Relaxed structures from a DFT study of the reaction N-H* + N-Ga(NH2)2* → (N)2Ga(NH2)* + NH3 (condensation; following N-H* + GaMe3 → N-GaMe2* + CH4 and then N-GaMe2* + NH3 → N-GaMe(NH2)* + CH4 and then N-GaMe(NH2)* + NH3 → N-Ga(NH2)2* + CH4; the grafted Ga is bonded to one N and one NH2 of the surface) on β-Si3N4(0001) with 6.0 NH2 and 6.0 NH per nm²

They can include metastable forms, forms that only their symmetry keeps from distorting, and reference structures, such as a clean host or a free molecule. Many lattices were held, and may come from another functional. Learned potentials proposed many of the starting structures, and made any amorphous part.

A slab (1 C, 1 Ga, 49 H, 70 N and 45 Si atoms), relaxed in r2SCAN+rVV10 with the first 60 atoms held:
166
Lattice="13.1581 0 0 -6.5791 11.3953 0 0 0 25" pbc="T T F"
H 10.907 0.976 6
H 6.859 1.361 6
H 1.971 1.461 6
H 4.328 4.775 6
H 0.28 5.159 6
H 8.55 5.26 6
H -2.251 8.573 6
H 6.859 8.958 6
H 1.971 9.058 6
H 4.546 1.866 6.36
H -0.657 2.727 6.36
H 9.269 3.005 6.359
H -2.033 5.664 6.36
H 5.922 6.525 6.36
H 2.689 6.803 6.359
H 4.546 9.463 6.36
H -0.657 10.323 6.36
H -3.89 10.602 6.359
N 8.772 0 7.197
Si 10.487 0.212 7.197
Si 7.731 1.379 7.197
Si 1.52 2.207 7.197
N -0.203 2.392 7.197
N 4.609 2.426 7.197
N 8.752 2.779 7.197
N 2.193 3.798 7.197
Si 3.908 4.011 7.197
Si 1.152 5.177 7.197
Si 8.099 6.006 7.197
N -1.97 6.225 7.197
N 6.376 6.191 7.197
N 2.173 6.577 7.197
N -4.386 7.597 7.197
Si -2.672 7.809 7.197
Si 7.731 8.975 7.197
Si 1.52 9.804 7.197
N -0.203 9.989 7.197
N 4.609 10.023 7.197
N -4.406 10.375 7.197
N 4.386 0 8.649
N 10.985 1.02 8.649
N 1.97 1.372 8.649
N 6.783 1.406 8.649
Si 5.059 1.591 8.649
Si -1.152 2.42 8.649
Si 9.251 3.586 8.649
N -2.193 3.799 8.649
N 4.406 4.818 8.649
N 0.203 5.205 8.649
N 8.549 5.171 8.649
Si -1.52 5.389 8.649
Si 5.427 6.218 8.649
Si 2.672 7.384 8.649
N 4.386 7.597 8.649
N -2.173 8.617 8.649
N 1.97 8.969 8.649
N 6.782 9.003 8.649
Si 5.059 9.188 8.649
Si -1.152 10.017 8.649
Si -3.908 11.183 8.649
Si 10.504 0.189 10.101
Si 7.747 1.392 10.097
Si 1.505 2.211 10.096
N -0.218 2.396 10.09
N 4.621 2.418 10.088
N 8.762 2.795 10.094
N 2.194 3.802 10.127
Si 3.915 4 10.099
Si 1.157 5.188 10.099
Si 8.086 6.012 10.101
N -1.965 6.212 10.092
N 6.359 6.192 10.099
N 2.183 6.589 10.093
N 8.765 7.604 10.128
Si -2.672 7.798 10.1
Si 7.722 8.992 10.122
Si 1.509 9.808 10.087
N -0.213 9.984 10.089
N 4.618 9.995 10.123
N -4.403 10.389 10.088
N 2.198 11.394 10.129
N 10.996 0.999 11.546
N 1.962 1.381 11.543
N 6.804 1.423 11.55
Si 5.087 1.574 11.532
Si -1.166 2.41 11.549
Si 2.679 7.395 11.544
N 1.952 8.968 11.544
Si -1.165 9.996 11.544
Si -3.895 11.208 11.53
Si 9.244 3.611 11.556
N -2.193 3.801 11.644
N 4.412 4.798 11.56
N 0.216 5.227 11.554
N 8.531 5.182 11.553
Si -1.508 5.39 11.556
Si 5.422 6.209 11.564
N -2.157 8.591 11.552
N 6.797 9.038 11.6
Si 5.068 9.203 11.639
N -2.177 11.391 11.607
N 4.388 7.594 11.665
N -0.145 2.438 12.918
N 4.557 2.411 12.915
N 8.75 2.747 12.943
N 6.421 6.208 12.949
N -2.009 6.254 12.942
N 2.185 6.519 12.941
N -0.161 10.028 12.933
N -4.35 10.351 12.913
Si 10.5 0.221 13.017
Si 7.726 1.387 13.015
Si 1.542 2.202 13.008
Si 3.904 3.979 12.996
Si 1.144 5.149 13.012
Si 8.118 6.02 13.017
Si -2.684 7.825 13.019
Si 1.529 9.857 12.951
N 4.515 10.017 13.043
N -4.385 7.602 13.144
Si 7.774 9.009 13.058
N 8.777 0.021 13.175
N 2.2 3.795 13.171
H 4.128 1.778 13.592
H 9.532 2.659 13.599
H -0.477 3.127 13.595
H -2.447 5.625 13.617
H 2.971 6.41 13.579
H -3.601 10.321 13.603
H -0.494 10.73 13.598
H 6.009 6.726 13.73
H 1.774 7.94 14.251
N 10.915 1.236 14.353
N 6.721 1.29 14.421
N 2.101 1.378 14.419
H 11.896 1.467 14.44
N 0.15 5.088 14.418
N 8.69 5.205 14.427
N -2.267 8.731 14.421
N 2.009 8.93 14.392
H 6.029 2.018 14.538
N 4.391 4.775 14.452
H -0.551 5.807 14.536
H 1.832 0.412 14.551
H 8.409 4.244 14.567
H 5.391 4.871 14.59
H -1.304 8.947 14.627
N 7.076 9.21 14.606
Ga 4.032 9.203 14.739
H 6.563 10.08 14.707
H 4.379 6.666 14.906
H 6.508 8.453 14.988
H 10.541 0.935 15.241
N 4.766 7.543 15.25
H -2.827 8.568 15.245
H 1.528 9.278 15.218
H 7.235 1.133 15.279
H 2.013 1.906 15.278
H 3.958 4.373 15.275
H 0.629 4.879 15.283
H 8.625 5.747 15.279
H 4.737 7.481 16.264
C 3.973 10.285 16.405
H 3.143 11.001 16.424
H 4.896 10.831 16.62
H 3.806 9.59 17.236

A slab (1 C, 1 Ga, 49 H, 70 N and 45 Si atoms), relaxed in r2SCAN+rVV10 with the first 60 atoms held:
166
Lattice="13.1581 0 0 -6.5791 11.3953 0 0 0 25" pbc="T T F"
H 10.907 0.976 6
H 6.859 1.361 6
H 1.971 1.461 6
H 4.328 4.775 6
H 0.28 5.159 6
H 8.55 5.26 6
H -2.251 8.573 6
H 6.859 8.958 6
H 1.971 9.058 6
H 4.546 1.866 6.36
H -0.657 2.727 6.36
H 9.269 3.005 6.359
H -2.033 5.664 6.36
H 5.922 6.525 6.36
H 2.689 6.803 6.359
H 4.546 9.463 6.36
H -0.657 10.323 6.36
H -3.89 10.602 6.359
N 8.772 0 7.197
Si 10.487 0.212 7.197
Si 7.731 1.379 7.197
Si 1.52 2.207 7.197
N -0.203 2.392 7.197
N 4.609 2.426 7.197
N 8.752 2.779 7.197
N 2.193 3.798 7.197
Si 3.908 4.011 7.197
Si 1.152 5.177 7.197
Si 8.099 6.006 7.197
N -1.97 6.225 7.197
N 6.376 6.191 7.197
N 2.173 6.577 7.197
N -4.386 7.597 7.197
Si -2.672 7.809 7.197
Si 7.731 8.975 7.197
Si 1.52 9.804 7.197
N -0.203 9.989 7.197
N 4.609 10.023 7.197
N -4.406 10.375 7.197
N 4.386 0 8.649
N 10.985 1.02 8.649
N 1.97 1.372 8.649
N 6.783 1.406 8.649
Si 5.059 1.591 8.649
Si -1.152 2.42 8.649
Si 9.251 3.586 8.649
N -2.193 3.799 8.649
N 4.406 4.818 8.649
N 0.203 5.205 8.649
N 8.549 5.171 8.649
Si -1.52 5.389 8.649
Si 5.427 6.218 8.649
Si 2.672 7.384 8.649
N 4.386 7.597 8.649
N -2.173 8.617 8.649
N 1.97 8.969 8.649
N 6.782 9.003 8.649
Si 5.059 9.188 8.649
Si -1.152 10.017 8.649
Si -3.908 11.183 8.649
N 8.776 0.001 10.125
Si 10.501 0.197 10.098
Si 7.745 1.394 10.097
Si 1.508 2.21 10.098
N -0.216 2.399 10.089
N 4.615 2.41 10.087
N 8.759 2.8 10.096
N 2.192 3.8 10.123
Si 3.913 3.999 10.106
Si 1.159 5.188 10.102
Si 8.085 6.01 10.101
N -1.96 6.213 10.096
N 6.361 6.191 10.096
N 2.18 6.591 10.095
N -4.39 7.603 10.136
Si -2.667 7.796 10.102
Si 7.727 8.991 10.109
Si 1.51 9.809 10.09
N -0.215 9.979 10.093
N 4.616 10.004 10.11
N -4.404 10.389 10.093
N 10.994 1.013 11.538
N 1.958 1.378 11.548
N 6.798 1.414 11.545
Si 5.078 1.564 11.531
Si -1.157 2.415 11.549
Si 2.679 7.399 11.547
N 1.963 8.977 11.545
Si -3.909 11.202 11.547
Si 9.248 3.615 11.556
N -2.188 3.806 11.648
N 4.412 4.788 11.564
N 0.227 5.241 11.564
N 8.536 5.19 11.559
Si -1.497 5.393 11.562
Si 5.41 6.199 11.553
N 4.388 7.595 11.64
N -2.164 8.589 11.562
N 6.786 9.026 11.573
Si 5.056 9.2 11.61
Si -1.16 9.992 11.552
N -2.188 11.375 11.624
N -0.136 2.439 12.92
N 4.563 2.394 12.91
N 8.743 2.754 12.941
N 6.421 6.225 12.926
N -2.02 6.251 12.948
N -0.147 10.02 12.939
N -4.394 10.331 12.934
Si 10.5 0.232 13.003
Si 7.72 1.391 13.009
Si 1.558 2.224 13.01
Si 3.936 3.968 13.039
Si 1.173 5.166 13.02
Si 8.106 6.012 13.026
N 2.199 6.542 12.955
Si -2.686 7.821 13.026
Si 7.733 8.973 13.014
Si 1.552 9.859 12.962
N 4.537 10.037 13.006
N 8.781 0.034 13.161
N 2.217 3.811 13.152
N 8.763 7.602 13.198
H 4.149 1.766 13.599
H 9.527 2.654 13.593
H -0.467 3.129 13.596
H -2.443 5.612 13.622
H 2.961 6.563 13.638
H -3.633 10.281 13.612
H -0.471 10.735 13.595
H 5.933 6.623 13.723
N 10.906 1.24 14.347
N 6.726 1.283 14.422
N 2.124 1.411 14.418
N 0.174 5.093 14.426
N 8.659 5.185 14.435
H 1.793 8.027 14.39
N -2.245 8.739 14.423
N 2.077 9.008 14.429
H 11.884 1.472 14.456
N 4.535 4.524 14.54
H -1.267 8.973 14.531
N 6.776 9.086 14.492
H 1.854 0.459 14.61
H 6.015 1.99 14.559
H 8.398 4.216 14.554
H 5.55 4.462 14.56
H -0.514 5.82 14.566
Ga 4.233 9.188 14.707
H 6.627 10.065 14.724
H 4.312 5.486 14.812
H 10.51 0.942 15.227
H 2.236 1.973 15.25
N 4.332 7.336 15.187
H 1.649 9.445 15.242
H 7.245 1.118 15.275
H 0.656 4.85 15.282
H 8.616 5.704 15.301
H -2.649 8.412 15.291
H 7.285 8.67 15.268
H 5.21 7.2 15.686
H 3.624 7.204 15.91
C 4.302 10.259 16.388
H 3.402 10.865 16.549
H 5.164 10.93 16.459
H 4.363 9.556 17.225

A slab (1 Ga, 48 H, 71 N and 45 Si atoms), relaxed in r2SCAN+rVV10 with the first 60 atoms held:
165
Lattice="13.1581 0 0 -6.5791 11.3953 0 0 0 25" pbc="T T F"
H 10.907 0.976 6
H 6.859 1.361 6
H 1.971 1.461 6
H 4.328 4.775 6
H 0.28 5.159 6
H 8.55 5.26 6
H -2.251 8.573 6
H 6.859 8.958 6
H 1.971 9.058 6
H 4.546 1.866 6.36
H -0.657 2.727 6.36
H 9.268 3.005 6.359
H -2.033 5.664 6.36
H 5.922 6.525 6.36
H 2.69 6.803 6.359
H 4.546 9.463 6.36
H -0.657 10.323 6.36
H -3.89 10.602 6.359
N 8.772 0 7.197
Si 10.487 0.212 7.197
Si 7.731 1.378 7.197
Si 1.52 2.207 7.197
N -0.203 2.392 7.197
N 4.609 2.426 7.197
N 8.752 2.779 7.197
N 2.193 3.798 7.197
Si 3.908 4.011 7.197
Si 1.152 5.177 7.197
Si 8.099 6.006 7.197
N -1.97 6.225 7.197
N 6.376 6.19 7.197
N 2.173 6.577 7.197
N -4.386 7.597 7.197
Si -2.672 7.809 7.197
Si 7.731 8.975 7.197
Si 1.52 9.804 7.197
N -0.203 9.989 7.197
N 4.609 10.023 7.197
N -4.406 10.375 7.197
N 4.386 0 8.649
N 10.985 1.02 8.649
N 1.97 1.372 8.649
N 6.782 1.406 8.649
Si 5.059 1.591 8.649
Si -1.152 2.42 8.649
Si 9.251 3.586 8.649
N -2.193 3.798 8.649
N 4.406 4.818 8.649
N 0.203 5.205 8.649
N 8.549 5.171 8.649
Si -1.52 5.39 8.649
Si 5.427 6.218 8.649
Si 2.672 7.384 8.649
N 4.386 7.597 8.649
N -2.173 8.617 8.649
N 1.97 8.969 8.649
N 6.782 9.003 8.649
Si 5.059 9.188 8.649
Si -1.152 10.017 8.649
Si -3.908 11.183 8.649
Si 10.502 0.191 10.101
Si 7.746 1.392 10.097
Si 1.505 2.211 10.097
N -0.218 2.397 10.091
N 4.62 2.418 10.088
N 8.762 2.795 10.094
N 2.194 3.801 10.128
Si 3.914 4 10.099
Si 1.157 5.188 10.1
Si 8.086 6.011 10.102
N -1.965 6.212 10.093
N 6.357 6.192 10.101
N 2.184 6.588 10.094
N 8.765 7.603 10.127
Si -2.672 7.797 10.1
Si 7.723 8.992 10.121
Si 1.508 9.809 10.086
N -0.214 9.984 10.09
N 4.618 9.997 10.122
N -4.404 10.389 10.088
N 2.197 11.394 10.124
N 10.994 1.001 11.544
N 1.96 1.382 11.545
N 6.801 1.423 11.548
Si 5.086 1.575 11.533
Si 2.677 7.395 11.547
N 1.951 8.967 11.542
Si -1.167 9.995 11.544
Si -3.897 11.208 11.531
Si -1.166 2.409 11.55
Si 9.244 3.609 11.557
N -2.193 3.801 11.645
N 4.409 4.799 11.561
N 0.216 5.226 11.555
N 8.531 5.181 11.554
Si -1.508 5.389 11.557
Si 5.421 6.209 11.566
N -2.16 8.591 11.552
N 6.797 9.035 11.597
Si 5.07 9.204 11.633
N -2.179 11.391 11.609
N 4.386 7.596 11.67
N -0.15 2.429 12.924
N 4.558 2.413 12.916
N 8.747 2.747 12.944
N -2.008 6.254 12.943
N 2.178 6.525 12.946
Si 1.525 9.86 12.944
N -0.165 10.021 12.935
N -4.354 10.35 12.914
Si 10.497 0.23 13.017
Si 7.725 1.385 13.012
Si 1.538 2.201 13.011
Si 3.901 3.979 12.997
Si 1.142 5.151 13.015
Si 8.117 6.017 13.019
N 6.42 6.206 12.951
Si -2.684 7.824 13.02
N 4.523 10.024 13.036
N 8.775 0.019 13.15
N -4.386 7.6 13.145
Si 7.774 9.005 13.055
N 2.197 3.795 13.172
H 4.134 1.779 13.596
H 9.523 2.654 13.607
H -0.487 3.109 13.606
H -2.446 5.624 13.618
H 2.958 6.425 13.593
H -3.606 10.32 13.605
H -0.494 10.724 13.601
H 6.006 6.715 13.735
H 1.731 7.977 14.327
N 10.876 1.217 14.379
N 6.73 1.276 14.423
N 2.104 1.38 14.421
N 0.149 5.087 14.422
N 8.691 5.203 14.429
N -2.269 8.731 14.422
N 2.014 8.958 14.405
H 11.852 1.455 14.498
N 4.39 4.771 14.456
H -0.553 5.804 14.547
H 1.833 0.415 14.558
H 6.045 2.007 14.561
H 8.42 4.24 14.57
H 5.392 4.857 14.587
H -1.305 8.945 14.627
N 7.07 9.206 14.602
Ga 4.036 9.168 14.684
H 6.552 10.073 14.694
H 4.364 6.642 14.958
H 6.513 8.447 14.995
H 10.493 0.809 15.231
H -2.824 8.558 15.248
H 1.593 9.385 15.228
H 7.257 1.103 15.271
H 2.025 1.912 15.279
H 3.965 4.352 15.276
H 0.623 4.86 15.285
H 8.635 5.745 15.281
N 4.749 7.532 15.27
N 3.964 10.335 16.193
H 4.733 7.517 16.286
H 4.867 10.74 16.425
H 3.709 9.792 17.015

A slab (1 Ga, 48 H, 71 N and 45 Si atoms), relaxed in r2SCAN+rVV10 with the first 60 atoms held:
165
Lattice="13.1581 0 0 -6.5791 11.3953 0 0 0 25" pbc="T T F"
H 10.907 0.976 6
H 6.859 1.361 6
H 1.971 1.461 6
H 4.328 4.775 6
H 0.28 5.159 6
H 8.55 5.26 6
H -2.251 8.573 6
H 6.859 8.958 6
H 1.971 9.058 6
H 4.546 1.866 6.36
H -0.657 2.727 6.36
H 9.268 3.005 6.359
H -2.033 5.664 6.36
H 5.922 6.525 6.36
H 2.69 6.803 6.359
H 4.546 9.463 6.36
H -0.657 10.323 6.36
H -3.89 10.602 6.359
N 8.772 0 7.197
Si 10.487 0.212 7.197
Si 7.731 1.378 7.197
Si 1.52 2.207 7.197
N -0.203 2.392 7.197
N 4.609 2.426 7.197
N 8.752 2.779 7.197
N 2.193 3.798 7.197
Si 3.908 4.011 7.197
Si 1.152 5.177 7.197
Si 8.099 6.006 7.197
N -1.97 6.225 7.197
N 6.376 6.19 7.197
N 2.173 6.577 7.197
N -4.386 7.597 7.197
Si -2.672 7.809 7.197
Si 7.731 8.975 7.197
Si 1.52 9.804 7.197
N -0.203 9.989 7.197
N 4.609 10.023 7.197
N -4.406 10.375 7.197
N 4.386 0 8.649
N 10.985 1.02 8.649
N 1.97 1.372 8.649
N 6.782 1.406 8.649
Si 5.059 1.591 8.649
Si -1.152 2.42 8.649
Si 9.251 3.586 8.649
N -2.193 3.798 8.649
N 4.406 4.818 8.649
N 0.203 5.205 8.649
N 8.549 5.171 8.649
Si -1.52 5.39 8.649
Si 5.427 6.218 8.649
Si 2.672 7.384 8.649
N 4.386 7.597 8.649
N -2.173 8.617 8.649
N 1.97 8.969 8.649
N 6.782 9.003 8.649
Si 5.059 9.188 8.649
Si -1.152 10.017 8.649
Si -3.908 11.183 8.649
N 8.773 -0.001 10.118
Si 10.495 0.198 10.097
Si 7.744 1.391 10.096
Si 1.505 2.208 10.098
N -0.217 2.398 10.09
N 4.615 2.412 10.09
N 8.756 2.799 10.095
N 2.193 3.799 10.129
Si 3.914 3.999 10.102
Si 1.157 5.188 10.101
Si 8.084 6.008 10.104
N -1.964 6.213 10.093
N 6.357 6.192 10.104
N 2.183 6.588 10.094
N -4.389 7.6 10.133
Si -2.667 7.798 10.102
Si 7.73 8.986 10.107
Si 1.51 9.806 10.095
N -0.215 9.977 10.094
N 4.617 10.007 10.105
N -4.4 10.386 10.092
N 10.979 1.019 11.532
N 1.956 1.37 11.548
N 6.798 1.415 11.545
Si 5.083 1.567 11.535
Si -1.17 2.412 11.546
Si 2.675 7.399 11.55
N 1.966 8.973 11.545
Si -3.896 11.199 11.542
Si 9.24 3.608 11.559
N -2.197 3.804 11.645
N 4.408 4.798 11.563
N 0.212 5.226 11.554
N 8.528 5.185 11.561
Si -1.51 5.388 11.556
Si 5.416 6.21 11.57
N -2.165 8.591 11.562
N 6.792 9.019 11.573
Si 5.061 9.209 11.599
Si -1.146 9.986 11.562
N -2.177 11.376 11.633
N 4.387 7.599 11.66
N -0.157 2.422 12.923
N 4.553 2.411 12.91
N 8.74 2.745 12.943
N -2.026 6.246 12.944
N 2.169 6.528 12.938
N -0.132 9.993 12.949
N -4.374 10.335 12.934
Si 10.495 0.234 13.003
Si 7.726 1.373 13.007
Si 1.533 2.205 13.005
Si 3.894 3.976 12.998
Si 1.142 5.158 13.013
Si 8.1 6.006 13.029
N 6.408 6.211 12.961
Si -2.69 7.817 13.021
Si 7.747 8.985 13.011
Si 1.575 9.829 12.991
N 4.564 10.059 12.979
N 8.78 0.019 13.143
N 2.187 3.794 13.159
N 8.757 7.6 13.181
H 4.146 1.782 13.602
H 9.518 2.645 13.604
H -0.49 3.108 13.603
H -2.458 5.61 13.617
H 2.925 6.475 13.616
H -3.595 10.25 13.59
H -0.458 10.698 13.615
H 5.972 6.654 13.781
N 10.871 1.216 14.375
N 6.726 1.27 14.416
N 2.11 1.392 14.418
N 0.146 5.084 14.421
N 8.675 5.187 14.435
N -2.257 8.735 14.421
N 2.177 9.013 14.431
H 1.893 0.412 14.525
H 11.848 1.447 14.497
H 8.409 4.218 14.55
N 4.346 4.738 14.476
H -0.54 5.817 14.547
H 1.84 8.062 14.548
H -1.277 8.952 14.546
N 6.826 9.191 14.505
H 6.05 2.009 14.557
H 5.332 4.878 14.654
Ga 4.513 9.175 14.664
H 7.05 10.088 14.922
H 4.219 6.64 15.037
H 10.492 0.797 15.221
H 6.993 8.459 15.188
H 7.247 1.084 15.264
H 2.007 1.904 15.284
H 3.897 4.315 15.279
H 0.637 4.88 15.281
H 8.589 5.707 15.298
N 4.811 7.422 15.295
H -2.683 8.417 15.282
H 1.979 9.562 15.265
N 4.287 10.297 16.197
H 4.812 7.455 16.311
H 5.068 10.916 16.391
H 4.182 9.723 17.031

A slab (1 Ga, 48 H, 71 N and 45 Si atoms), relaxed in r2SCAN+rVV10 with the first 60 atoms held:
165
Lattice="13.1581 0 0 -6.5791 11.3953 0 0 0 25" pbc="T T F"
H 10.907 0.976 6
H 6.859 1.361 6
H 1.971 1.461 6
H 4.328 4.775 6
H 0.28 5.159 6
H 8.55 5.26 6
H -2.251 8.573 6
H 6.859 8.958 6
H 1.971 9.058 6
H 4.546 1.866 6.36
H -0.657 2.727 6.36
H 9.268 3.005 6.359
H -2.033 5.664 6.36
H 5.922 6.525 6.36
H 2.69 6.803 6.359
H 4.546 9.463 6.36
H -0.657 10.323 6.36
H -3.89 10.602 6.359
N 8.772 0 7.197
Si 10.487 0.212 7.197
Si 7.731 1.378 7.197
Si 1.52 2.207 7.197
N -0.203 2.392 7.197
N 4.609 2.426 7.197
N 8.752 2.779 7.197
N 2.193 3.798 7.197
Si 3.908 4.011 7.197
Si 1.152 5.177 7.197
Si 8.099 6.006 7.197
N -1.97 6.225 7.197
N 6.376 6.19 7.197
N 2.173 6.577 7.197
N -4.386 7.597 7.197
Si -2.672 7.809 7.197
Si 7.731 8.975 7.197
Si 1.52 9.804 7.197
N -0.203 9.989 7.197
N 4.609 10.023 7.197
N -4.406 10.375 7.197
N 4.386 0 8.649
N 10.985 1.02 8.649
N 1.97 1.372 8.649
N 6.782 1.406 8.649
Si 5.059 1.591 8.649
Si -1.152 2.42 8.649
Si 9.251 3.586 8.649
N -2.193 3.798 8.649
N 4.406 4.818 8.649
N 0.203 5.205 8.649
N 8.549 5.171 8.649
Si -1.52 5.39 8.649
Si 5.427 6.218 8.649
Si 2.672 7.384 8.649
N 4.386 7.597 8.649
N -2.173 8.617 8.649
N 1.97 8.969 8.649
N 6.782 9.003 8.649
Si 5.059 9.188 8.649
Si -1.152 10.017 8.649
Si -3.908 11.183 8.649
Si 10.502 0.191 10.1
Si 7.746 1.392 10.097
Si 1.505 2.211 10.097
N -0.218 2.397 10.091
N 4.619 2.417 10.088
N 8.762 2.794 10.094
N 2.194 3.801 10.127
Si 3.914 4 10.099
Si 1.157 5.187 10.1
Si 8.085 6.011 10.101
N -1.965 6.212 10.093
N 6.357 6.193 10.101
N 2.184 6.588 10.094
N 8.765 7.603 10.126
Si -2.671 7.797 10.1
Si 7.723 8.991 10.12
Si 1.509 9.809 10.087
N -0.213 9.984 10.09
N 4.618 9.997 10.122
N -4.404 10.389 10.088
N 2.197 11.394 10.124
N 10.993 1.003 11.543
N 1.961 1.381 11.545
N 6.801 1.422 11.548
Si 5.086 1.574 11.533
Si -1.166 2.41 11.55
Si 2.677 7.395 11.547
N 1.953 8.968 11.542
Si -1.166 9.995 11.545
Si -3.897 11.208 11.531
Si 9.244 3.61 11.557
N -2.193 3.801 11.645
N 4.409 4.799 11.561
N 0.216 5.225 11.555
N 8.531 5.181 11.553
Si -1.508 5.389 11.556
Si 5.42 6.209 11.567
N -2.16 8.591 11.552
N 6.798 9.034 11.597
Si 5.071 9.204 11.632
N -2.179 11.39 11.61
N 4.387 7.596 11.672
N -0.151 2.428 12.924
N 4.558 2.413 12.916
N 8.745 2.748 12.943
N -2.006 6.254 12.943
N 2.177 6.525 12.945
Si 1.527 9.859 12.946
N -0.164 10.018 12.936
N -4.354 10.349 12.914
Si 10.496 0.231 13.015
Si 7.724 1.385 13.012
Si 1.538 2.201 13.011
Si 3.901 3.979 12.996
Si 1.142 5.151 13.015
Si 8.117 6.016 13.019
N 6.42 6.204 12.951
Si -2.684 7.823 13.019
N 4.527 10.027 13.035
N 8.775 0.019 13.149
N -4.385 7.598 13.142
Si 7.775 9.003 13.054
N 2.196 3.795 13.171
H 4.137 1.78 13.597
H 9.521 2.658 13.607
H -0.489 3.108 13.606
H -2.443 5.625 13.619
H 2.957 6.425 13.593
H -3.604 10.318 13.604
H -0.495 10.718 13.603
H 6.005 6.712 13.736
H 1.74 7.979 14.332
N 10.873 1.221 14.377
N 6.731 1.275 14.424
N 2.101 1.379 14.422
N 0.151 5.086 14.423
N 8.691 5.204 14.429
N -2.271 8.73 14.423
N 2.022 8.961 14.406
H 11.848 1.454 14.506
N 4.387 4.771 14.457
H 1.833 0.413 14.554
H 6.049 2.009 14.566
H 8.416 4.243 14.576
H 5.388 4.856 14.592
H -0.548 5.805 14.554
H -1.308 8.936 14.636
N 7.074 9.201 14.603
Ga 4.048 9.173 14.684
H 6.564 10.071 14.706
H 4.361 6.644 14.957
H 6.517 8.443 14.998
H 10.475 0.827 15.228
H -2.834 8.558 15.244
H 1.606 9.388 15.231
H 7.258 1.097 15.27
H 2.017 1.908 15.28
H 3.957 4.355 15.275
H 0.628 4.856 15.284
H 8.639 5.75 15.28
N 4.751 7.532 15.271
N 3.984 10.336 16.195
H 4.736 7.515 16.286
H 4.872 10.792 16.386
H 3.794 9.784 17.029

A slab (1 Ga, 48 H, 71 N and 45 Si atoms), relaxed in r2SCAN+rVV10 with the first 60 atoms held:
165
Lattice="13.1581 0 0 -6.5791 11.3953 0 0 0 25" pbc="T T F"
H 10.907 0.976 6
H 6.859 1.361 6
H 1.971 1.461 6
H 4.328 4.775 6
H 0.28 5.159 6
H 8.55 5.26 6
H -2.251 8.573 6
H 6.859 8.958 6
H 1.971 9.058 6
H 4.546 1.866 6.36
H -0.657 2.727 6.36
H 9.268 3.005 6.359
H -2.033 5.664 6.36
H 5.922 6.525 6.36
H 2.69 6.803 6.359
H 4.546 9.463 6.36
H -0.657 10.323 6.36
H -3.89 10.602 6.359
N 8.772 0 7.197
Si 10.487 0.212 7.197
Si 7.731 1.378 7.197
Si 1.52 2.207 7.197
N -0.203 2.392 7.197
N 4.609 2.426 7.197
N 8.752 2.779 7.197
N 2.193 3.798 7.197
Si 3.908 4.011 7.197
Si 1.152 5.177 7.197
Si 8.099 6.006 7.197
N -1.97 6.225 7.197
N 6.376 6.19 7.197
N 2.173 6.577 7.197
N -4.386 7.597 7.197
Si -2.672 7.809 7.197
Si 7.731 8.975 7.197
Si 1.52 9.804 7.197
N -0.203 9.989 7.197
N 4.609 10.023 7.197
N -4.406 10.375 7.197
N 4.386 0 8.649
N 10.985 1.02 8.649
N 1.97 1.372 8.649
N 6.782 1.406 8.649
Si 5.059 1.591 8.649
Si -1.152 2.42 8.649
Si 9.251 3.586 8.649
N -2.193 3.798 8.649
N 4.406 4.818 8.649
N 0.203 5.205 8.649
N 8.549 5.171 8.649
Si -1.52 5.39 8.649
Si 5.427 6.218 8.649
Si 2.672 7.384 8.649
N 4.386 7.597 8.649
N -2.173 8.617 8.649
N 1.97 8.969 8.649
N 6.782 9.003 8.649
Si 5.059 9.188 8.649
Si -1.152 10.017 8.649
Si -3.908 11.183 8.649
N 8.775 0 10.12
Si 10.499 0.194 10.1
Si 7.745 1.392 10.096
Si 1.505 2.21 10.098
N -0.217 2.398 10.091
N 4.615 2.413 10.088
N 8.758 2.798 10.095
N 2.193 3.8 10.13
Si 3.914 3.998 10.1
Si 1.157 5.188 10.102
Si 8.084 6.009 10.103
N -1.964 6.212 10.094
N 6.358 6.192 10.099
N 2.183 6.588 10.096
N 8.768 7.602 10.134
Si -2.668 7.797 10.101
Si 7.726 8.99 10.11
Si 1.51 9.808 10.091
N -0.214 9.98 10.092
N 4.617 10.001 10.114
N -4.403 10.388 10.09
N 10.992 1.006 11.541
N 1.956 1.375 11.549
N 6.798 1.419 11.545
Si 5.082 1.569 11.533
Si -1.166 2.41 11.549
N 1.96 8.972 11.545
Si -3.899 11.203 11.538
Si 9.242 3.609 11.559
N -2.195 3.802 11.644
N 4.413 4.795 11.56
N 0.217 5.227 11.558
N 8.527 5.184 11.561
Si -1.506 5.387 11.556
Si 5.414 6.209 11.561
Si 2.674 7.398 11.552
N -2.164 8.59 11.559
N 6.791 9.027 11.578
Si 5.06 9.207 11.62
Si -1.157 9.992 11.552
N -2.181 11.382 11.621
N 4.386 7.597 11.662
N -0.15 2.435 12.923
N 4.551 2.408 12.909
N 8.743 2.748 12.944
N -2.023 6.246 12.941
N 6.415 6.219 12.947
N 2.173 6.532 12.947
N -0.151 10.012 12.94
N -4.367 10.331 12.922
Si 10.499 0.227 13.014
Si 7.725 1.38 13.007
Si 1.539 2.209 13.01
Si 3.905 3.978 13.001
Si 1.146 5.159 13.02
Si 8.109 6.011 13.028
Si -2.684 7.819 13.022
Si 7.752 8.985 13.016
Si 1.548 9.848 12.968
N 4.552 10.037 13.02
N 8.779 0.022 13.14
N 2.199 3.8 13.175
N 8.765 7.6 13.188
H 4.139 1.778 13.598
H 9.526 2.638 13.598
H -0.484 3.122 13.601
H -2.454 5.609 13.614
H 2.925 6.483 13.629
H -3.602 10.273 13.597
H -0.475 10.721 13.602
H 5.997 6.766 13.7
N 10.868 1.231 14.37
N 6.725 1.273 14.415
N 2.105 1.38 14.417
N 4.426 4.753 14.447
N 0.142 5.086 14.421
N 8.671 5.186 14.432
N -2.244 8.731 14.422
N 2.096 9.023 14.43
H 1.845 0.41 14.529
H 11.842 1.476 14.491
H -0.543 5.82 14.538
H 1.801 8.052 14.507
H -1.266 8.955 14.543
N 6.83 9.098 14.491
H 6.041 2.005 14.552
H 8.423 4.213 14.553
H 5.427 4.823 14.583
Ga 4.215 9.134 14.699
H 6.601 10.055 14.736
H 4.282 6.588 14.992
H 10.487 0.828 15.224
H 7.243 1.091 15.266
H 2.014 1.897 15.282
H 3.97 4.417 15.286
H 0.629 4.89 15.286
H 8.642 5.704 15.299
H -2.665 8.413 15.285
H 7.296 8.665 15.28
H 1.802 9.533 15.261
N 4.324 7.459 15.515
H 5.174 7.408 16.071
N 4.2 10.333 16.185
H 5.02 10.919 16.303
H 4.144 9.764 17.026
